First-principles data

We ran HSE06 on vanadium on the germanium site in rutile germanium dioxide (chemical potentials referenced to the elemental phases) (remark: a hybrid suits this metal reservoir poorly; not checked against measurements) and found that its formation energy for E$_F$ in the middle of the band gap is -2.73 eV, its defect charge state q (E$_F$ at midgap) is 0.00 e, its formation energy E$_f$ of the defect with charge +1 for a Fermi level at the top of the valence band is -3.47 eV, its formation energy E$_f$ of the defect with charge 0 for a Fermi level at the top of the valence band is -2.73 eV and its formation energy E$_f$ of the defect with charge -1 for a Fermi level at the top of the valence band is -0.04 eV.
We ran HSE06 on Bi on Li's site in ferroelectric LiTaO3 [R3c] (with the pure elements as reservoirs) (remark: not checked against measurements) and found that its formation energy for E$_F$ in the middle of the band gap is 3.03 eV, its defect charge state q (E$_F$ at midgap) is 2 e, its formation energy E$_f$ of the defect with charge +4 for a Fermi level at the top of the valence band is -5.94 eV and its formation energy E$_f$ of the defect with charge +2 for a Fermi level at the top of the valence band is -2.40 eV.
When beryllium on the gallium site in gallium antimonide (chemical potentials referenced to the elemental phases) is calculated with HSE06 (remark: an unsure finite-size correction; not checked against measurements), the formation energy for E$_F$ in the middle of the band gap is 0.34 eV, the defect charge state q (E$_F$ at midgap) is -1 e and the formation energy E$_f$ of the defect with charge -1 for a Fermi level at the top of the valence band is 0.78 eV.
When Y on Mg's site in MgAl2O4 spinel [Fd-3m] (with the pure elements as reservoirs) is calculated with HSE06 (remark: a lower state may be missing; a hybrid suits this metal reservoir poorly; not checked against measurements), the formation energy for E$_F$ in the middle of the band gap is -0.60 eV, the defect charge state q (E$_F$ at midgap) is 1 e and the formation energy E$_f$ of the defect with charge +1 for a Fermi level at the top of the valence band is -4.19 eV.
When K on Zn's site in ZnTe [F-43m] (with the pure elements as reservoirs) is calculated with rev-vdW-DF2 with HSE06 band edges (remark: not converged with the cell's size; not checked against measurements), the formation energy for E$_F$ in the middle of the band gap is 0.62 eV and the defect charge state q (E$_F$ at midgap) is -1 e.
We ran r²SCAN with HSE06 band edges on the ruthenium interstitial in rhombohedral lanthanum aluminate [R$\bar{3}$c] (chemical potentials referenced to the elemental phases) (remark: a lower state may be missing; not checked against measurements) and found that its formation energy for E$_F$ in the middle of the band gap is 7.10 eV and its defect charge state q (E$_F$ at midgap) is 1 e.
When beryllium on the lead site in galena (lead sulfide) (chemical potentials referenced to the elemental phases) is calculated with rev-vdW-DF2 with HSE06 band edges (remark: not checked against measurements), the formation energy for E$_F$ in the middle of the band gap is 0.14 eV and the defect charge state q (E$_F$ at midgap) is 0.00 e.
We ran HSE06 on Pt on B's site in Al7BN8 [Cm] (an ordered alloy, with the pure elements as reservoirs) (remark: a hybrid suits this metal reservoir poorly; not checked against measurements) and found that its formation energy for E$_F$ in the middle of the band gap is 4.09 eV, its defect charge state q (E$_F$ at midgap) is -1 e, its formation energy E$_f$ of the defect with charge +2 for a Fermi level at the top of the valence band is 2.74 eV, its formation energy E$_f$ of the defect with charge +1 for a Fermi level at the top of the valence band is 3.07 eV, its formation energy E$_f$ of the defect with charge 0 for a Fermi level at the top of the valence band is 4.40 eV and its formation energy E$_f$ of the defect with charge -1 for a Fermi level at the top of the valence band is 6.62 eV.
When interstitial Fe in trigonal Te [P3121] (with the pure elements as reservoirs) is calculated with r²SCAN+rVV10 with HSE06 band edges (remark: an unsure finite-size correction; a lower state may be missing; not checked against measurements), the formation energy for E$_F$ in the middle of the band gap is 1.08 eV and the defect charge state q (E$_F$ at midgap) is 1 e.
We ran r²SCAN with HSE06 band edges on silicon on the sulfur site in ordered ZnSe$_{0.25}$S$_{0.75}$ [P$\bar{4}$3m] (ordered compound, μ$_i$ set to the pure elements) (remark: not checked against measurements) and found that its formation energy for E$_F$ in the middle of the band gap is 4.56 eV and its defect charge state q (E$_F$ at midgap) is 0.00 e.
We ran r²SCAN with HSE06 band edges on niobium on the magnesium site in ordered Mg$_{0.125}$Zn$_{0.875}$Se [F$\bar{4}$3m] (ordered compound, μ$_i$ set to the pure elements) (remark: not checked against measurements) and found that its formation energy for E$_F$ in the middle of the band gap is 2.52 eV and its defect charge state q (E$_F$ at midgap) is 1 e.
We ran r²SCAN with HSE06 band edges on tungsten on the aluminum site in ordered Ga$_{0.75}$Al$_{0.25}$P [P$\bar{4}$3m] (ordered compound, μ$_i$ set to the pure elements) (remark: not checked against measurements) and found that its formation energy for E$_F$ in the middle of the band gap is 3.50 eV and its defect charge state q (E$_F$ at midgap) is 1 e.
We ran rev-vdW-DF2 with HSE06 band edges on antimony on the zinc site in ordered Mg$_{0.5}$Zn$_{0.5}$O [Pmc2$_1$] (ordered compound, μ$_i$ set to the pure elements) (remark: not checked against measurements) and found that its formation energy for E$_F$ in the middle of the band gap is 1.62 eV and its defect charge state q (E$_F$ at midgap) is 1 e.
We ran HSE06 on beryllium on the hafnium site in 1T-hafnium disulfide [P$\bar{3}$m1] (chemical potentials referenced to the elemental phases) (remark: a hybrid suits this metal reservoir poorly; not checked against measurements) and found that its formation energy for E$_F$ in the middle of the band gap is 5.12 eV, its defect charge state q (E$_F$ at midgap) is -2 e, its formation energy E$_f$ of the defect with charge 0 for a Fermi level at the top of the valence band is 5.28 eV and its formation energy E$_f$ of the defect with charge -2 for a Fermi level at the top of the valence band is 6.98 eV.
We ran r²SCAN with HSE06 band edges on Be on Ca's site in CaF2 [Fm-3m] (with the pure elements as reservoirs) (remark: not checked against measurements) and found that its formation energy for E$_F$ in the middle of the band gap is 3.94 eV and its defect charge state q (E$_F$ at midgap) is 0.00 e.
We ran r²SCAN+rVV10 with HSE06 band edges on the ruthenium interstitial in orthorhombic antimony selenide [Pnma] (chemical potentials referenced to the elemental phases) (remark: a lower state may be missing; not checked against measurements) and found that its formation energy for E$_F$ in the middle of the band gap is 0.76 eV and its defect charge state q (E$_F$ at midgap) is 2 e.
We ran rev-vdW-DF2 with HSE06 band edges on scandium on the aluminum site in ordered Ga$_{0.875}$Al$_{0.125}$As [F$\bar{4}$3m] (ordered compound, μ$_i$ set to the pure elements) (remark: not checked against measurements) and found that its formation energy for E$_F$ in the middle of the band gap is -0.05 eV and its defect charge state q (E$_F$ at midgap) is 0.00 e.
We ran r²SCAN with HSE06 band edges on magnesium on the gallium site in ordered Ga$_{0.25}$Al$_{0.75}$P [P$\bar{4}$3m] (ordered compound, μ$_i$ set to the pure elements) (remark: not checked against measurements) and found that its formation energy for E$_F$ in the middle of the band gap is 0.25 eV and its defect charge state q (E$_F$ at midgap) is -1 e.
When K on Al's site in GaAlSb2 [P-4m2] (an ordered alloy, with the pure elements as reservoirs) is calculated with rev-vdW-DF2 with HSE06 band edges (remark: not converged with the cell's size; not checked against measurements), the formation energy for E$_F$ in the middle of the band gap is 2.27 eV and the defect charge state q (E$_F$ at midgap) is -2 e.
We ran r²SCAN with HSE06 band edges on beryllium on the zirconium site in ordered Hf$_{0.5}$Zr$_{0.5}$O$_2$ [P2$_1$] (ordered compound, μ$_i$ set to the pure elements) (remark: not checked against measurements) and found that its formation energy for E$_F$ in the middle of the band gap is 5.53 eV and its defect charge state q (E$_F$ at midgap) is -2 e.
When the zinc interstitial in BiSbTe$_3$ [P2/m] (ordered compound, μ$_i$ set to the pure elements) is calculated with rev-vdW-DF2 with HSE06 band edges (remark: an unsure finite-size correction; a lower state may be missing; not checked against measurements), the formation energy for E$_F$ in the middle of the band gap is 0.35 eV and the defect charge state q (E$_F$ at midgap) is 2 e.
We ran HSE06 on molybdenum on the zirconium site in lead zirconate [Pbam] (chemical potentials referenced to the elemental phases) (remark: a hybrid suits this metal reservoir poorly; not checked against measurements) and found that its formation energy for E$_F$ in the middle of the band gap is 4.83 eV, its defect charge state q (E$_F$ at midgap) is 2 e, its formation energy E$_f$ of the defect with charge +2 for a Fermi level at the top of the valence band is 0.91 eV, its formation energy E$_f$ of the defect with charge +1 for a Fermi level at the top of the valence band is 2.93 eV, its formation energy E$_f$ of the defect with charge 0 for a Fermi level at the top of the valence band is 5.37 eV and its formation energy E$_f$ of the defect with charge -1 for a Fermi level at the top of the valence band is 7.99 eV.
We ran r²SCAN with HSE06 band edges on selenium on the nitrogen site in ordered Sc$_{0.125}$Al$_{0.875}$N [Cm] (atomically ordered alloy, substitution at the 2a Wyckoff site, 4 neighbouring Al atoms, average site–Al distance 1.94 Å, atoms exchanged with the pure elements) (remark: not converged with the cell's size; not checked against measurements) and found that its formation energy for E$_F$ in the middle of the band gap is 2.32 eV and its defect charge state q (E$_F$ at midgap) is 1 e.
We ran r²SCAN+rVV10 with HSE06 band edges on Br on Te's site in rhombohedral Sb2Te3 [R-3m] (on the 3a site with 6 Sb neighbours at a mean 3.17 Å, with the pure elements as reservoirs) (remark: an unsure finite-size correction; not checked against measurements) and found that its formation energy for E$_F$ in the middle of the band gap is -0.38 eV and its defect charge state q (E$_F$ at midgap) is 1 e.